First-principles data

* Cl5KU [C2/c]: r²SCAN+U shifted to the HSE06 gap refractive index at 589 nm (at 10° from c) 1.64, refractive index at 589 nm (along b) 1.69, refractive index at 589 nm (nearly perpendicular to the bc plane) 1.70
* CuMg8Rh2 [C2/m]: r2SCAN meta-GGA elastic constant (C46) 6.4 GPa